Calculated properties

We ran r2SCAN on AuZnIn in F-43m and found that its spectral bandwidth of optical hyperbolicity is 0.00 eV, its C* is 11, its CIE L* is 87, its a* (redness/greenness) is 8, its colour coordinate b* is 7 and its minimum ħω_p over polarizations is 8.58 eV.

When Ti2Ag2In in I4/mmm, no. 139 is calculated with r2SCAN, the spectral bandwidth of optical hyperbolicity is 0.00 eV, the C* is 2, the CIE L* is 76, the a* (redness/greenness) is -2, the colour coordinate b* is -2 and the minimum ħω_p over polarizations is 2.41 eV.

We ran r2SCAN on ThSi2 in P6/mmm and found that its spectral bandwidth of optical hyperbolicity is 0.00 eV, its C* is 2, its CIE L* is 84, its a* (redness/greenness) is 1, its colour coordinate b* is 2 and its minimum ħω_p over polarizations is 4.39 eV.

When Ti2WMo3Re4 in R-3m, no. 166 is calculated with r2SCAN, the spectral bandwidth of optical hyperbolicity is 0.00 eV, the C* is 1, the CIE L* is 80, the a* (redness/greenness) is 0.00, the colour coordinate b* is 1 and the minimum ħω_p over polarizations is 4.17 eV.

When BaTh2Se4S2 in Immm, no. 71 is calculated with r2SCAN+rVV10, the spectral bandwidth of optical hyperbolicity is 1.86 eV, the C* is 14, the CIE L* is 64, the a* (redness/greenness) is 4, the colour coordinate b* is 13 and the minimum ħω_p over polarizations is 0.90 eV.

When CaNiGe in P4/nmm, no. 129 is calculated with r2SCAN, the spectral bandwidth of optical hyperbolicity is 0.00 eV, the C* is 13, the CIE L* is 75, the a* (redness/greenness) is -7, the colour coordinate b* is 11 and the minimum ħω_p over polarizations is 2.74 eV.

When SrSb3 in Pm-3m, no. 221 is calculated with r2SCAN+rVV10, the spectral bandwidth of optical hyperbolicity is 0.00 eV, the C* is 6, the CIE L* is 91, the a* (redness/greenness) is 0.00, the colour coordinate b* is 6 and the minimum ħω_p over polarizations is 7.15 eV.

We ran r2SCAN on niobium tin carbide MAX phase in P63/mmc, no. 194 and found that its spectral bandwidth of optical hyperbolicity is 0.00 eV, its C* is 5, its CIE L* is 73, its a* (redness/greenness) is 4, its colour coordinate b* is -1 and its minimum ħω_p over polarizations is 4.25 eV.

When CrB-type calcium monosilicide in Cmcm, no. 63 is calculated with r2SCAN+rVV10, the spectral bandwidth of optical hyperbolicity is 0.00 eV, the C* is 6, the CIE L* is 69, the a* (redness/greenness) is -6, the colour coordinate b* is -3 and the minimum ħω_p over polarizations is 1.95 eV.

When SrIn3 in P63/mmc, no. 194 is calculated with r2SCAN, the spectral bandwidth of optical hyperbolicity is 0.00 eV, the C* is 6, the CIE L* is 87, the a* (redness/greenness) is 0.00, the colour coordinate b* is 6 and the minimum ħω_p over polarizations is 4.59 eV.

When YPdGa in Pnma, no. 62 is calculated with r2SCAN, the spectral bandwidth of optical hyperbolicity is 0.00 eV, the C* is 12, the CIE L* is 77, the a* (redness/greenness) is 5, the colour coordinate b* is 12 and the minimum ħω_p over polarizations is 3.07 eV.

We ran r2SCAN on Pt3CdIn5 in P3m1 and found that its spectral bandwidth of optical hyperbolicity is 0.00 eV, its C* is 31, its CIE L* is 87, its a* (redness/greenness) is 1, its colour coordinate b* is 31 and its minimum ħω_p over polarizations is 6.65 eV.

We ran r2SCAN on SrZn2 in P6/mmm, no. 191 and found that its spectral bandwidth of optical hyperbolicity is 0.00 eV, its C* is 2, its CIE L* is 85, its a* (redness/greenness) is 1, its colour coordinate b* is 2 and its minimum ħω_p over polarizations is 5.45 eV.

When YPtGe in Pnma, no. 62 is calculated with r2SCAN, the spectral bandwidth of optical hyperbolicity is 0.00 eV, the C* is 5, the CIE L* is 71, the a* (redness/greenness) is -1, the colour coordinate b* is 5 and the minimum ħω_p over polarizations is 3.62 eV.

When Mg5Ga3 in Pnma is calculated with r2SCAN, the spectral bandwidth of optical hyperbolicity is 0.00 eV, the C* is 0.00, the CIE L* is 92, the a* (redness/greenness) is 0.00, the colour coordinate b* is 0.00 and the minimum ħω_p over polarizations is 4.69 eV.

When MgHgIn in P4mm, no. 99 is calculated with r2SCAN, the spectral bandwidth of optical hyperbolicity is 0.00 eV, the C* is 1, the CIE L* is 96, the a* (redness/greenness) is 0.00, the colour coordinate b* is 1 and the minimum ħω_p over polarizations is 5.97 eV.